Relaxed structures from a DFT study of the etch step (*N)2(*NH)SiF + HF(g) → (*N)2SiF2···*NH2 (HF adding across the Si-N back bond (to *NH); biaxially strained by +2%) on β-Si3N4(0001) with 6.0 NH2 and 6.0 NH per nm²

They can include metastable forms, forms that only their symmetry keeps from distorting, and reference structures, such as a clean host or a free molecule. Many lattices were held, and may come from another functional. Learned potentials proposed many of the starting structures, and made any amorphous part.

A slab (2 F, 44 H, 68 N and 45 Si atoms), relaxed in r2SCAN+rVV10 with the first 60 atoms held:
159
Lattice="13.4213 0 0 -6.7106 11.6232 0 0 0 25" pbc="T T F"
H 11.125 0.996 6
H 6.996 1.388 6
H 2.011 1.49 6
H 4.414 4.87 6
H 0.285 5.262 6
H 8.721 5.365 6
H -2.296 8.745 6
H 6.996 9.137 6
H 2.011 9.239 6
H 4.637 1.903 6.36
H -0.671 2.781 6.36
H 9.454 3.065 6.359
H -2.073 5.777 6.36
H 6.04 6.655 6.36
H 2.743 6.939 6.359
H 4.637 9.652 6.36
H -0.671 10.53 6.36
H -3.967 10.814 6.359
N 8.947 0 7.197
Si 10.696 0.217 7.197
Si 7.885 1.406 7.197
Si 1.55 2.252 7.197
N -0.208 2.44 7.197
N 4.701 2.475 7.197
N 8.927 2.834 7.197
N 2.237 3.874 7.197
Si 3.986 4.091 7.197
Si 1.175 5.28 7.197
Si 8.261 6.126 7.197
N -2.009 6.349 7.197
N 6.503 6.314 7.197
N 2.217 6.708 7.197
N -4.474 7.749 7.197
Si -2.725 7.966 7.197
Si 7.885 9.155 7.197
Si 1.55 10 7.197
N -0.208 10.189 7.197
N 4.701 10.223 7.197
N -4.494 10.583 7.197
N 4.474 0 8.649
N 11.204 1.04 8.649
N 2.009 1.399 8.649
N 6.918 1.434 8.649
Si 5.16 1.623 8.649
Si -1.175 2.468 8.649
Si 9.436 3.658 8.649
N -2.237 3.874 8.649
N 4.494 4.915 8.649
N 0.207 5.309 8.649
N 8.72 5.274 8.649
Si -1.55 5.497 8.649
Si 5.536 6.343 8.649
Si 2.725 7.532 8.649
N 4.474 7.749 8.649
N -2.217 8.789 8.649
N 2.009 9.149 8.649
N 6.918 9.183 8.649
Si 5.16 9.372 8.649
Si -1.175 10.217 8.649
Si -3.986 11.406 8.649
N 8.949 0.002 10.123
Si 10.7 0.194 10.09
Si 7.907 1.418 10.084
Si 1.535 2.27 10.076
N -0.217 2.438 10.087
N 4.709 2.468 10.086
N 8.936 2.845 10.087
N 2.238 3.881 10.112
Si 3.988 4.073 10.089
Si 1.194 5.298 10.088
Si 8.241 6.137 10.086
N -2.002 6.341 10.085
N 6.49 6.31 10.086
N 2.223 6.723 10.087
N 8.944 7.746 10.105
Si -2.73 7.946 10.09
Si 7.901 9.16 10.087
Si 1.531 10.01 10.089
N -0.218 10.191 10.087
N 4.707 10.213 10.086
N -4.49 10.59 10.091
N 11.212 1.028 11.536
N 2.019 1.418 11.515
N 6.923 1.446 11.531
Si 5.173 1.6 11.534
Si -1.197 2.456 11.542
Si 9.446 3.693 11.536
N 4.504 4.898 11.537
N 0.218 5.319 11.53
N 8.709 5.277 11.528
Si -1.526 5.491 11.541
Si 5.517 6.33 11.543
Si 2.73 7.562 11.541
N -2.233 8.786 11.528
N 2.007 9.158 11.533
N 6.921 9.177 11.525
Si 5.184 9.353 11.539
Si -1.208 10.2 11.535
Si -3.981 11.433 11.538
N 4.472 0.001 11.613
N -2.228 3.876 11.638
N 4.475 7.746 11.636
Si 7.923 1.384 12.939
Si 1.561 2.303 12.918
N -0.139 2.473 12.908
N 4.634 2.497 12.902
N 8.948 2.761 12.892
N -2.061 6.394 12.894
N 6.57 6.351 12.901
N 2.224 6.638 12.899
N -0.146 10.223 12.877
N 4.63 10.252 12.895
N -4.532 10.548 12.895
Si 10.672 0.211 12.977
Si 3.963 4.086 12.978
Si 1.189 5.265 12.973
Si 8.286 6.168 12.967
Si -2.75 7.971 12.994
Si 7.897 9.146 12.972
Si 1.551 10.02 12.976
N 8.942 0 13.134
N 2.24 3.876 13.108
N -4.478 7.77 13.079
H 9.709 2.688 13.571
H -0.446 3.182 13.58
H -2.477 5.778 13.596
H 2.975 6.576 13.589
H 6.255 7.045 13.583
H 4.22 9.631 13.593
H 4.34 1.876 13.655
H -0.619 10.555 13.714
H -4.238 10.947 13.779
F 2.027 1.468 14.213
N 11.115 1.126 14.372
N 6.933 1.513 14.412
H 6.437 2.406 14.398
N 4.411 4.986 14.375
N 0.18 5.169 14.366
N 8.875 5.344 14.359
N 6.903 9.073 14.378
N 2.1 9.182 14.378
H 12.097 1.36 14.461
H 8.604 4.384 14.511
H 5.38 5.267 14.458
H -0.519 5.888 14.498
H 1.825 8.211 14.464
N -2.22 8.635 14.482
H 6.236 9.824 14.505
H -1.214 8.644 14.594
H 5.846 0.626 14.739
H -2.564 9.542 14.777
F 5.03 0.035 14.983
H 10.749 0.777 15.248
H 7.544 1.508 15.225
H 0.639 4.929 15.234
H 8.927 5.875 15.217
H 7.394 8.869 15.239
H 4.029 4.672 15.256
H 2.004 9.672 15.258

A slab (1 F, 43 H, 68 N and 45 Si atoms), relaxed in r2SCAN+rVV10 with the first 60 atoms held:
157
Lattice="13.4213 0 0 -6.7106 11.6232 0 0 0 25" pbc="T T F"
H 11.125 0.996 6
H 6.996 1.388 6
H 2.011 1.49 6
H 4.414 4.87 6
H 0.285 5.262 6
H 8.721 5.365 6
H -2.296 8.745 6
H 6.996 9.137 6
H 2.011 9.239 6
H 4.637 1.903 6.36
H -0.671 2.781 6.36
H 9.454 3.065 6.359
H -2.073 5.777 6.36
H 6.04 6.655 6.36
H 2.743 6.939 6.359
H 4.637 9.652 6.36
H -0.671 10.53 6.36
H -3.967 10.814 6.359
N 8.947 0 7.197
Si 10.696 0.217 7.197
Si 7.885 1.406 7.197
Si 1.55 2.252 7.197
N -0.208 2.44 7.197
N 4.701 2.475 7.197
N 8.927 2.834 7.197
N 2.237 3.874 7.197
Si 3.986 4.091 7.197
Si 1.175 5.28 7.197
Si 8.261 6.126 7.197
N -2.009 6.349 7.197
N 6.503 6.314 7.197
N 2.217 6.708 7.197
N -4.474 7.749 7.197
Si -2.725 7.966 7.197
Si 7.885 9.155 7.197
Si 1.55 10 7.197
N -0.208 10.189 7.197
N 4.701 10.223 7.197
N -4.494 10.583 7.197
N 4.474 0 8.649
N 11.204 1.04 8.649
N 2.009 1.399 8.649
N 6.918 1.434 8.649
Si 5.16 1.623 8.649
Si -1.175 2.468 8.649
Si 9.436 3.658 8.649
N -2.237 3.874 8.649
N 4.494 4.915 8.649
N 0.207 5.309 8.649
N 8.72 5.274 8.649
Si -1.55 5.497 8.649
Si 5.536 6.343 8.649
Si 2.725 7.532 8.649
N 4.474 7.749 8.649
N -2.217 8.789 8.649
N 2.009 9.149 8.649
N 6.918 9.183 8.649
Si 5.16 9.372 8.649
Si -1.175 10.217 8.649
Si -3.986 11.406 8.649
N 8.948 0.001 10.12
Si 10.698 0.194 10.089
Si 7.906 1.419 10.088
Si 1.534 2.271 10.075
N -0.217 2.439 10.088
N 4.707 2.467 10.086
N 8.937 2.845 10.087
N 2.237 3.88 10.111
Si 3.987 4.073 10.087
Si 1.193 5.297 10.087
Si 8.242 6.136 10.087
N -2.001 6.341 10.084
N 6.491 6.311 10.085
N 2.222 6.721 10.086
N 8.948 7.746 10.11
Si -2.726 7.946 10.09
Si 7.901 9.158 10.086
Si 1.529 10.012 10.088
N -0.221 10.19 10.087
N 4.706 10.213 10.085
N -4.487 10.589 10.093
N 11.214 1.028 11.533
N 2.021 1.42 11.515
N 6.927 1.448 11.531
Si 5.184 1.607 11.535
Si -1.198 2.456 11.543
Si 9.441 3.689 11.541
N 4.498 4.905 11.532
N 0.215 5.318 11.53
N 8.711 5.278 11.529
Si -1.529 5.488 11.539
Si 5.515 6.334 11.54
Si 2.727 7.561 11.539
N -2.226 8.787 11.531
N 1.996 9.151 11.531
N 6.918 9.165 11.52
Si 5.181 9.352 11.536
Si -1.205 10.205 11.541
Si -3.982 11.435 11.539
N 4.474 0.006 11.633
N -2.23 3.875 11.64
N 4.471 7.746 11.635
Si 1.563 2.311 12.913
N -0.136 2.471 12.909
N 4.633 2.515 12.89
N 8.934 2.765 12.896
N -2.064 6.396 12.888
N 6.568 6.351 12.897
N 2.22 6.64 12.898
N -0.146 10.239 12.892
N 4.634 10.254 12.892
N -4.551 10.552 12.892
Si 10.67 0.213 12.974
Si 7.905 1.388 12.969
Si 3.96 4.099 12.974
Si 1.183 5.271 12.974
Si 8.282 6.162 12.969
Si -2.754 7.97 12.99
Si 7.889 9.14 12.968
Si 1.561 10.027 12.971
N 8.947 0.002 13.121
N 2.237 3.883 13.112
N -4.48 7.768 13.091
H 9.681 2.712 13.591
H -0.448 3.176 13.583
H -2.463 5.783 13.602
H 2.969 6.584 13.591
H 6.245 7.032 13.587
H 4.218 9.633 13.589
H -0.479 10.899 13.595
H 4.373 1.905 13.659
H -4.379 11.013 13.776
F 2.042 1.469 14.208
N 11.119 1.124 14.37
N 6.899 1.338 14.379
N 4.405 4.995 14.375
N 0.174 5.182 14.367
N 8.86 5.337 14.364
N 6.899 9.081 14.376
N 2.117 9.183 14.371
H 12.102 1.344 14.473
H 6.304 2.145 14.526
H 8.564 4.384 14.519
H 5.382 5.24 14.477
H -0.508 5.918 14.502
H 1.817 8.22 14.464
N -2.236 8.662 14.474
H -1.267 8.96 14.485
H 6.222 9.822 14.502
H -2.811 9.401 14.857
H 10.724 0.8 15.243
H 7.397 1.111 15.23
H 3.999 4.69 15.249
H 0.637 4.945 15.234
H 8.912 5.87 15.221
H 7.371 8.852 15.24
H 2.014 9.681 15.245
